Computed values

DFT-r2SCAN gives Ir2Y3Si3 (Cmcm) a wavelength (dip in reflectance) of 480 nm and a reflectance (dip in reflectance) of 40 %.

DFT-r2SCAN gives In3RhSc3Ge2 (P-62m) a wavelength (dip in reflectance) of 660 nm and a reflectance (dip in reflectance) of 48 %.

DFT-r2SCAN gives InRu6Hf5 (Immm) a wavelength (dip in reflectance) of 480 nm and a reflectance (dip in reflectance) of 46 %.

DFT-r2SCAN predicts that IrScLa (P4/nmm) has a wavelength (dip in reflectance) of 550 nm and a reflectance (dip in reflectance) of 37 %.

r²SCAN+rVV10 gives hafnium(III) iodide (P63/mcm) a wavelength (dip in reflectance) of 690 nm and a reflectance (dip in reflectance) of 12 %.

DFT-r2SCAN predicts that TiTaPd (P4/nmm) has a wavelength (dip in reflectance) of 740 nm and a reflectance (dip in reflectance) of 54 %.

DFT-r2SCAN predicts that Pd6NbTe (P4/mmm) has a wavelength (dip in reflectance) of 480 nm and a reflectance (dip in reflectance) of 54 %.

DFT-r2SCAN gives BaRh2Sn (Pmmn) a wavelength (dip in reflectance) of 520 nm and a reflectance (dip in reflectance) of 47 %.

DFT-r2SCAN gives Ru2CoCr (P4/mmm) a wavelength (dip in reflectance) of 480 nm and a reflectance (dip in reflectance) of 64 %.

DFT-r2SCAN predicts that Pd6HfLi (P4/mmm) has a wavelength (dip in reflectance) of 690 nm and a reflectance (dip in reflectance) of 47 %.

DFT-r2SCAN gives Nd5Ge3C (P63/mcm) a wavelength (dip in reflectance) of 400 nm and a reflectance (dip in reflectance) of 37 %.

DFT-r2SCAN predicts that NiSc (Cmcm) has a wavelength (dip in reflectance) of 450 nm and a reflectance (dip in reflectance) of 49 %.